CH3C(CH2)CH3* → CH3C(CH)CH3* + H* on Ru(10-15) by harmonic transition-state theory on rev-vdW-DF2 (remark: this method missed its lab check on barriers) → log10 of the forward rate constant in s⁻¹ at 200 °C 8.0, log10 of the forward rate constant in s⁻¹ at 300 °C 8.8, log10 of the forward rate constant in s⁻¹ at 400 °C 9.4, log10 of the site-normalized backward rate constant in s⁻¹ at unit coverages, 300 °C 7.0, base-10 logarithm of the reactive sticking coefficient at 300 °C 0.0